| formula | system | method | remark | result |
|---|---|---|---|---|
| BH3 adsorbed on Ir(211) with an B precoverage of 3.7 nm⁻² | A = 1.09 nm² | RPBE//rev-vdW-DF2 | the same calculation in rev-vdW-DF2 missed its lab check on clean surfaces; a bond is so stretched that an adsorbate may be little more than its pieces; an adsorbed state may be short-lived | Ead (negative = bound) -2.53 eV |
| SiH3N(CH3)2 adsorbed on Si-terminated C54-TiSi2(111) precovered with 5.9 I per nm² | 1.36 nm² cell | rev-vdW-DF2 | this method missed its lab check on clean surfaces; an adsorbed state may be short-lived; the layer has a lower arrangement that the search missed; it binds differently on the clean surface | adsorption energy penalty vs. the clean surface (positive = weaker binding) 0.55 eV |
| α-cristobalite SiO2(101) with 4.9 single silanols per nm² | etch step (*O)SiF3 + HF(g) + HF(g) → *OH + HF(g) + SiF4(g) (HF breaking the last Si-O back bond, with a second HF as the proton's relay; once the site has reacted with 2 HF), 1.63 nm² cell | ωB97M-V//r2SCAN+rVV10 | not checked against measurements | coadsorption energy of the two molecules before reaction (negative = bound) -1.16 eV; reaction energy ΔE = E(separated products) − E(separated reactants) -0.07 eV; reaction energy from the separated reactants to the separated products, at the best site found -0.13 eV; reaction energy from the separated reactants to the adsorbed products, before desorption -0.89 eV; total desorption energy of both volatile products 0.82 eV |
| (001)-oriented polar orthorhombic Hf0.5Zr0.5O2 (space group Pca2_1) between short-circuited (110)-oriented tungsten electrodes | 8 cation planes thick, ordered alloy, bcc W strained to fit the film, abrupt single-domain model, polarization counted from cubic fluorite, with 1/2 O added and 1/2 H added for each outermost cation at its top interface, polarized away from the top interface | RPBE on r2SCAN+rVV10 geometries | not checked against measurements | out-of-plane electric field in the film (negative when opposite to the polarization) 2.3 MV/cm |